the aqueous oxidation of the Si-Ge bond of SiH2(OH)-Ge(GeH3)3 (a cluster model of SiGe) by peracetic acid, 3 further explicit waters, etchant at 1 mol/L, multistep oxidation by LC-ωPBE-D3(BJ)/SMD//B3LYP-D4 (remark: this method missed its lab check; the change with temperature is unreliable; ωB97M-V's barriers for Ge and SiGe are far above those from measured etch rates) => log10 of the per-bond transition state theory rate in s⁻¹ at 80 °C in 1 M etchant -2.6
the gas-phase dissociation Pt(PF3)2⁻ → Pt(PF3)⁻ + PF3 by ωB97M-V//ωB97X-D3(BJ) (remark: not checked against measurements) => D(0 K) 1.66 eV
monoclinic HfO2 (P21/c), interstitial H next to interstitial N, charge +2, atom: N with 1 H at 1.03 Å, 2 O at 1.44 to 1.45 Å and 3 Hf at 2.45 to 2.93 Å, part of the defect by r2SCAN => N Bader charge q (ground state) -0.17 e
NiCl2(10-14) with a single NiCl2 unit added, reaction Ni(acac)2* → Ni(acac)2(g) at the added Ni atom (originally bonded to 4 Cl), in-plane supercell area: 1.44 nm2 by r²SCAN+rVV10 (remark: not checked against measurements; another spin state is close in energy) => energy required for desorption of the etch product 1.77 eV